Calculated properties

CdMg₃Se₃Te₃Zn₂ [Cm]
functional: HSE06 hybrid DFT
calculated bandgap energy: 2.25 eV

cesium hexabromotungstate(IV) [Fm-3m]
functional: r2SCAN meta-GGA
Poisson's ratio (Hill): 0.278
longitudinal sound speed in the polycrystalline material: 2.058 km/s
isotropic aggregate VS: 1.142 km/s
θD^el: 116.2 K